We ran B3LYP-D4/C-PCM with 12 explicit outer waters on aqueous-phase [Bi(C2HO4)(H2O)6]2+ (dodecahedral, singlet, ligand bound by 2 carboxyl O, protonated at carboxyl O; ligand, in any protonation state: oxalate) and found that its ⟨r(Bi–O_carboxyl)⟩ is 2.516 Å, its average Bi–O_w bond distance is 2.536 Å, its number of solute–H···OH₂ hydrogen bonds to the outer waters is 12 and its no. of H-bonds accepted from outer H₂O is 7.